Computed values

FeCo4Ni7 (space group #2) / r2SCAN+rVV10 / work of adhesion to MgO(001) by r2SCAN+rVV10 1.78 J/m² / wetting ratio with MgO(001) by r2SCAN+rVV10 0.29
Sc3SbTe2 (space group R-3m), partner: MgO(001), face: (1 0 1) / r2SCAN+rVV10 / work of adhesion to MgO(001) by r2SCAN+rVV10 0.75 J/m² / wetting ratio with MgO(001) by r2SCAN+rVV10 0.36
ZrGe2 (space group #63) / r2SCAN+rVV10 / work of adhesion to MgO(001) by r2SCAN+rVV10 0.68 J/m² / energy of the interface with MgO(001) by r2SCAN+rVV10 2.08 J/m² / wetting ratio with MgO(001) by r2SCAN+rVV10 0.23
Ge2Te3 (space group #162) / r2SCAN+rVV10 / work of adhesion to MgO(001) by r2SCAN+rVV10 0.33 J/m²